DFT results

Within PBE, W2AuAl5 (space group P4/mmm, tetragonal) (+1.5% (001) biaxial strain) (remark: doubtful) is found to have an electronic DOS in a window of about ±0.2 eV centered on the Fermi energy of 0.201 states/eV per atom.

ordered Sn0.25Ge0.75 (space group P-4m2, tetragonal) (+2% [110] uniaxial strain) was studied in r2SCAN, where its electronic DOS in a window of about ±0.2 eV centered on the Fermi energy equals 0.029 states/eV per atom.

zinc-blende NbN (space group F-43m) was studied in PBE, where its electronic DOS in a window of about ±0.2 eV centered on the Fermi energy equals 0.706 states/eV per atom, its mean Fermi velocity ⟨v_F⟩ equals 3.620 10⁵ m/s and its energy relative to wurtzite equals 38.10 meV atom⁻¹.

ZrMoN2 (space group P-3m1) (+3% biaxial strain in the (11-20) plane, other dimensions held) was studied in PBE, where its electronic DOS in a window of about ±0.2 eV centered on the Fermi energy equals 0.341 states/eV per atom, its elastic strain energy equals 40.90 meV atom⁻¹ and its average of the two in-plane principal stresses (tension taken as positive) equals 18.92 GPa.

Within PBEsol, an ultrathin sheet of HfSnSe2Te2 (+2.4% in-plane biaxial strain) (remark: doubtful) is found to have an electronic DOS in a window of about ±0.2 eV centered on the Fermi energy of 0.240 states/eV per atom.

In2GaSb3 (space group P3m1, trigonal) was studied in PBE (remark: doubtful), where its electronic DOS in a window of about ±0.2 eV centered on the Fermi energy equals 0.027 states/eV per atom.

Within r2SCAN, CuIn2GeO6 (space group P-6m2, hexagonal) is found to have an electronic DOS in a window of about ±0.2 eV centered on the Fermi energy of 0.080 states/eV per atom, an electron spin polarization in an energy window around E_F of -48.27 % and a largest local magnetic moment (spin contribution) of 0.734 μB.

Within PBE, SrMg3 (space group P6_3/mmc, hexagonal) (+1.5% (0001) biaxial strain) is found to have an electronic DOS in a window of about ±0.2 eV centered on the Fermi energy of 0.716 states/eV per atom and an average of the two in-plane principal stresses (tension taken as positive) of 0.475 GPa.